Q: What does PBEsol give for Cd(Ga) (5-fold site) in La2Au4ZnGa3 [P-4m2] (substitution level 1/12) (remark: doubtful)?
A: The energy of substitution is 0.7 eV.

Q: What does DD-RSH-CAM give for β-ZnMoO4?
A: The theoretical width of the largest electronic gap close to EF is 4.427 eV and the theoretical E_gap (HOMO-LUMO) is 4.427 eV.
As measured, ZnMoO4 (P2/c) has a band gap of 3.22 eV (wolframite).

Task: estimate the PET-OMat-S (machine-learned potential) result for InAlPSb [Cc].
Answer: Hill-averaged shear modulus GH 29.47 GPa, modulus of elasticity (Hill average) 74.89 GPa, VRH Poisson's ratio 0.270, Vickers hardness predicted by an empirical model 4.450 GPa, longitudinal sound speed in the polycrystalline material 4.610 km/s and transverse sound velocity vt of the polycrystalline aggregate 2.586 km/s

Task: estimate the r2SCAN+SOC result for a (100) slab of Pd2AuGa2 [P4/mbm] (slab thickness = 10.7 Å) (remark: doubtful: it includes the strain energy of another functional's geometry).
Answer: surface formation energy 1.3 J/m2

Task: estimate the HSE06 result for S(P) (site 5 of 6) in ordered GaP0.75As0.25 [Pm] (substitution level 1/12) (remark: doubtful: it includes the strain energy of another functional's geometry).
Answer: energy of substitution 0.9 eV

Task: estimate the MACE-MPA-0 (machine-learned potential) result for YRh2Sn [I4/mmm] (remark: doubtful: it relaxed to a cell whose proportions differ from the given one's by over 8%).
Answer: formation energy from the elements -0.8 eV per atom

Q: What does PBEsol+SOC give for a (001) film of SrMg6La5 (≈8-Å-thick layer, film plane {110} in the underlying cubic frame, outermost La exchanged for Lu)?
A: The work function Φ is 3.5 eV.

Q: What does PBEsol give for Yb(Ba) in BaCrS3 [P6_3/mmc] (16.7% Yb doping)?
A: The average DOS within approximately ±0.4 eV of the Fermi level is 0.839 states/eV per atom, the spin polarization P close to the Fermi level is 47.48 %, the net magnetic moment of the simulation cell (spin only) is 10.53 μB and the maximum local spin moment is 1.662 μB.